Simulation summary

- Fe5GaGe2 (I4/mmm, No. 139), neutral Ge-on-Ga antisite defect, simulation box of 32 atoms: DFT-r2SCAN density of states within about 0.4 eV of the Fermi energy 0.774 states/eV per atom, spin polarization ratio near the Fermi energy -50.31 %, total magnetic moment per cell 41.3 Bohr magnetons, largest local spin magnetic moment μ_spin 2.671 Bohr magnetons
- ordered Hf2.5Zr1.5PtCu (Cm, No. 8): GAM density of states within about 0.4 eV of the Fermi energy 0.709 states/eV per atom
- PtCu3Zn4 (Pmma, No. 51), neutral Zn-on-Pt antisite defect, simulation box of 32 atoms: DFT-PBEsol density of states within about 0.4 eV of the Fermi energy 0.287 states/eV per atom
- PdAu (R-3m, No. 166): DFT-PBEsol density of states within about 0.4 eV of the Fermi energy 0.787 states/eV per atom